First-principles data

According to r2SCAN+rVV10, the reaction O-SiH3* + OH → O-SiH2(OH)* + H (ligand's substitution by a radical; following O-H* + SiH3(NiPr2) → O-SiH3* + HNiPr2; the grafted Si is bonded to one O of the surface) on α-cristobalite SiO2(101) surface with 4.9 single silanol groups/nm² (computational cell spanning 1.63 nm^2) has a highest occupied level of the slab relative to the vacuum level before the reaction of -8.12 eV, a slab LUMO energy relative to vacuum before the reaction step of -1.52 eV, a highest occupied level of the slab relative to the vacuum level after the reaction and removal of any gaseous product of -8.13 eV and a lowest unoccupied eigenvalue of the final-state slab (E_vac = 0, any gas-phase product removed) of -1.51 eV.